Simulation summary

monoclinic Sn2LuLiN4 (#10); DFT-HSE06; calculated energy band gap: 2.78 eV
orthorhombic CdHgTe2 (#26); DFT-HSE06; calculated energy band gap: 0.76 eV
trigonal GaLiCs2F6 (#164); DFT-r2SCAN; calculated energy band gap: 7.47 eV
tetragonal AuMnCs2Cl6 (#139); DFT-PBE; calculated energy band gap: 1.12 eV